Calculated properties

PBE+rVV10L gives cubic TiO2 (titanium dioxide) [#225] (same cell size and shape as HfO2) a conduction-band effective mass of 0.91 m₀. Experimentally, unstrained TiO2 (anatase, I41/amd) has an electron mass of 1 m_e (single crystal). GGA-PBE predicts that Ge5Si9 [R3m] (-1.5% uniaxial strain along [0001]) has a conduction-band effective mass of 0.27 m₀.